Simulation summary

HSE06 hybrid DFT predicts that RbPbCl₃ (R3̄) has a conduction-band effective mass of 0.80 m0. r2SCAN meta-GGA predicts that CsGaSe₃ (Cc) (+3% [100]/[010] shear strain) (remark: doubtful) has a conduction-band effective mass of 0.98 m0.